Computed values

Task: estimate the DFT (r2SCAN) result for Zn at the Σ5 symmetric tilt grain boundary with [001] tilt axis and (210) GB plane in bcc Mo (substituting for Mo 0.5 Å from the boundary plane, one solute atom per 0.89 nm²) (remark: this method missed its lab check).
Answer: segregation energy ΔE_seg from a bulk Mo substitutional site (negative if bound) -0.63 eV